formula; space group; case; expt.; theory; result
K₃Sc₃PoSe₅; No. 8; neutral V_Se defect; -; r²SCAN; total magnetic moment difference (cell with one vacancy minus perfect cell) 0.00 μ_B
Ra₄TiO₆; No. 63; -; -; r²SCAN; E_form -2.9 eV/atom
Zr2TaPbC2; P63/mmc; -; -; r²SCAN; "calculated density 10.37 g/cm³; formation energy ΔEcp relative to the most competing phases 35 meV/atom; energy of cohesion 6.99 eV/atom; D(EF) 0.40 per eV per atom"
gadolinium aluminum garnet (Gd₃Al₅O₁₂); -; -; density = 5.95 g/cm³ (garnet); r²SCAN+rVV10; "calculated density 6.02 g/cm³; formation energy ΔEcp relative to the most competing phases 7 meV/atom; energy of cohesion 6.87 eV/atom"
La₃YO₆; No. 206; -; -; HSE06; "computed smallest direct gap 4.80 eV; calculated density 5.75 g/cm³; formation energy ΔEcp relative to the most competing phases 21 meV/atom"
rocksalt SnTe; -; -; -; HSEsol; magnetic moment per atom 0.0 μ_B/atom
Bi2Ge3Se6; Cm; -; -; r²SCAN+D4; magnetic moment per atom 0.0 μ_B/atom
Cu₄Pt₅IrTe₁₁I₄; No. 12; -; -; r²SCAN+rVV10; E_form -0.3 eV/atom